amorphous InGaZnO4 cooled from the melt at 3 K/ps, Zn atom (neighbours O at 1.91, 2.06 and 2.18 Å; H at 1.66 Å; nearest metal Zn at 2.74 Å; 1.61 Å from the defect) at an O vacancy holding one H (charge +1; as H on metal; the missing O was bonded to 2 Ga and 2 Zn; nearest metals Zn at 1.6 Å, Zn at 2.2 Å, Ga at 2.3 Å, Ga at 2.6 Å and Ga at 3.5 Å); HSE06 ΔSCF on r²SCAN geometries (remark: not checked against measurements; a learned potential made the glass; without the cell's charged background, about 0.2 eV higher per unit of positive charge); EB(Zn 2p) − ⟨EB(Zn 2p, defect-free film)⟩ 0.62 eV
(011) surface of non-polar orthorhombic (Pbcn) Hf0.5Zr0.5O2, with water at a chemical potential of -1.5 eV from a free molecule's energy at 0 K, lowest termination found; r²SCAN+rVV10 (remark: not checked against measurements); surface energy 1.94 J/m²; water coverage 0 H2O per nm²
SiH3I_ads → SiH2I_ads + H_ads on silicon-terminated Mo3Si(110); harmonic transition-state theory on RPBE//rev-vdW-DF2 (remark: it probably has a faster way to split); log10 kf(200 °C) in s⁻¹ 8.9; log10 kf(300 °C) in s⁻¹ 9.8; log10 kf(400 °C) in s⁻¹ 10.4; log10 of the reactive sticking coefficient at 300 °C -0.1
clean Mo(110) surface, reaction MoCl5 → MoCl4* + Cl* at a full inhibitor layer of bis(dimethylamino)dimethylsilane (bound by SiMe2(NMe2)2 → SiC6H17N2* + ½ H2; 2.0 per nm²), less one molecule per cell,, cell footprint 1.54 nm², gas pressure set to 10 Pa; transition-state theory on r²SCAN+rVV10 (remark: not checked against measurements; an upper limit; other bonds change too; with estimated vibrations); log10(net TOF / s⁻¹) at 250 °C, without competing reactions 4.1; log10(net TOF / s⁻¹) at 400 °C, without competing reactions 4.1; log10(net TOF / s⁻¹) at 550 °C, without competing reactions 4.0
bare TiN(100) surface, C atom (in CH3O2S; bonded to 3 H and S) of reacted MeSO3H (split into CH3O2S (on Ti) and OH (on Ti)), θ = 0.86 nm⁻²; PBEsol ΔSCF on r²SCAN+rVV10 geometries (remark: not checked against measurements; other products may be lower; the hole is probably overscreened in this small cell); core-level C 1s binding-energy shift (relative to C bonded to 3 H and S in gaseous MeSO3H, after adding the adsorbate-free surface's work function) -3.30 eV
amorphous Al2O3 with 7.2 OH per nm², reaction O-H* + MoCl5 → O-MoCl4* + HCl at a full inhibitor layer of CF3COOH (bound by CF3COOH + OH* → C2O2F3* + H2O; 3.6 per nm²), 1.11 nm² cell; optB88-vdW//r²SCAN+rVV10 (remark: not checked against measurements; one patch of a glass that a learned potential made; the slab has a lower form); ΔE‡ relative to the separated reactants 1.16 eV; energy barrier with respect to the adsorbed state 2.12 eV; change in transition-state energy due to the inhibitor (inhibited − uninhibited, most favorable site on each) 2.39 eV; final-state energy with products adsorbed, relative to reactants at infinite separation 0.19 eV; E(separated products) − E(separated reactants) 0.36 eV
hydroxylated wurtzite ZnO(0001), with 5.6 bridging OH per nm², inhibitor layer of aniline (bound by aniline + OH* → C6H6N* + H2O), 1.44 nm² cell; rev-vdW-DF2//r²SCAN+rVV10 (remark: r2SCAN+rVV10 missed its lab check on layers' densities and losses; the full layer is unfavourable at 200 °C and 100 Pa); coverage at saturation, defined by site exhaustion or by further molecules gaining over 0.8 eV less than the first 4.9 molecules per nm²
clean Ru(0001) surface, F atom (bonded to Ta; F-Ta 1.87 Å) of intact adsorbed TaF5, θ = 0.99 nm⁻²; PBEsol ΔSCF on r²SCAN+rVV10 geometries (remark: not checked against measurements); F 1s core-electron binding energy (CEBE) shift vs. isolated TaF5 (F attached to Ta, 1.88 Å from the adjacent heavy atom), with the work function of the surface without adsorbate added -3.03 eV
quartz (SiO2) (P3221), vacancy on the O sublattice next to a substitutional S impurity at the O site, defect charge of 0; r²SCAN (remark: such values missed their lab check); initial-state O 1s core-level shift ΔEB with respect to the perfect crystal for the atom at 2.5 Å from the defect centre 0.03 eV; initial-state O 1s core-level shift ΔEB with respect to the perfect crystal for the atom at 2.6 Å from the defect centre 0.02 eV; O 1s binding energy shift from the defect-free crystal in the initial-state approximation, for one atom 3.1 Å from the defect centre (lower value of 2 site types at this distance) -0.02 eV; O 1s BE(defective) − BE(pristine), initial state only, single atom, higher-valued of 2 kinds of site at 3.1 Å from the defect centre 0.10 eV; O 1s binding energy shift from the defect-free crystal in the initial-state approximation, for one atom 3.2 Å from the defect centre (lower value of 2 site types at this distance) -0.09 eV; O 1s BE(defective) − BE(pristine), initial state only, single atom, higher-valued of 2 kinds of site at 3.2 Å from the defect centre 0.01 eV
cyclo[CH(SiH3)CHCHCHCH]* -> (Cp)* + SiH3* on Si-terminated TaSi2(10-12); harmonic transition-state theory on optB88-vdW//rev-vdW-DF2 (remark: the same calculation in rev-vdW-DF2 missed its lab check on barriers; an adsorbed state has a lower form, perhaps behind a barrier); log10 kf(200 °C) in s⁻¹ 9.0; log10 kf(300 °C) in s⁻¹ 9.7; log10 kf(400 °C) in s⁻¹ 10.2
amorphous Ga-Zn oxide (Ga:Zn = 1:2), Zn atom (neighbours O at 1.96, 1.99, 1.99 and 2.00 Å; nearest metal Zn at 2.72 Å; 4.19 Å from the defect) at an O vacancy holding one H (charge 0; as H on metal; the missing O was bonded to 1 Ga and 3 Zn; nearest metals Zn at 1.7 Å, Zn at 1.9 Å, Zn at 2.3 Å, Ga at 2.7 Å and Zn at 3.3 Å); LAK on r²SCAN geometries (remark: a learned potential made the glass; this form is never the stable one in HSE06); l = 0 component of the spin population in the atom's PAW augmentation sphere 0.005 electrons; atomic p spin population (PAW sphere) 0.004 electrons; d component of the site-projected spin magnetisation (PAW sphere) 0.002 electrons
tetragonal (P42/nmc) ZrO2 with Mn on 6.25% of the cation sites and compensating vacancies on 3.12% of the O sites, stress-free, one quasi-random Zr30Mn2O62 cell; LDA (remark: not checked against measurements); ε∞ (mean) 5.64